{"compound": "Sc2YN3", "space_group": "I4/mmm", "system": "(110) surface, 6.9 Å film", "method": "PBEsol", "electron affinity (EA) [eV]": 3.18}